Calculated properties

Within PBE+D3(BJ), a 2D sheet of titanium sulfide TiS2 in P-3m1 (5 monolayers) is found to have a cleavage energy of 0.57 J/m².